Computed values

Crystal  Case  Theory  Remark  Result
Si(110) with a single hydrogen atom chemisorbed on each first-layer silicon atom  etch step (*Si)(*SiH)2SiF + HF(g) + NH3(g) → (*SiH)2SiF2 + *SiH + NH3(g) (HF breaking the Si-Si back bond, with NH3 as the proton's relay), 1.25 nm² supercell  transition-state theory on rev-vdW-DF2//r²SCAN+rVV10  r2SCAN+rVV10 missed its lab check on barriers; the saddle may be that of another motion  log10 of the rate constant of crossing the barrier in s⁻¹ (from the adsorbed state, 25 °C) -10.1; log10 of the rate constant of crossing the barrier in s⁻¹ (from the adsorbed state, 250 °C) -1.1; log10 of the rate constant of crossing the barrier in s⁻¹ (from the adsorbed state, 600 °C) 3.5
an In vacancy near the interface of Al2O3 on In-terminated InP(001)  9.4 Å into the InP from interface 2, the lower cation-terminated (001) face of InP against Al2O3, at a site bonded to 4 P, Fermi level at the VBM of InP, against tetragonal In  DFT (r2SCAN)  one site in one model; the defect moves or rebonds away from this site; not checked against measurements  formation energy (charge +1) 2.86 eV; formation energy (charge 0) 3.77 eV; formation energy (charge -1) 4.79 eV
N on O's site with added H near the interface of amorphous Al2O3 on amorphous InGaZnO4  2.7 Å into the amorphous Al2O3 from interface 1  HISS  one site in one model; a metastable level in HSE06; the same calculation in HSE06 missed its lab check  transition level above valence band of amorphous InGaZnO4 (+1/0) 1.50 eV
fluorinated m-HfO2(-111) at a coverage of 18.3 F atoms nm⁻²  N atom (bonded to H and 2 C, and to Hf of the surface) of intact adsorbed HNMe2, surface coverage 0.76 nm⁻²  HSE06 ΔSCF on r²SCAN+rVV10 geometries  not checked against measurements; the surface is metastable, as it has a lower form; a bond of the surface opens  core-level N 1s binding-energy shift (relative to N bonded to H and 2 C in gaseous HNMe2) 1.37 eV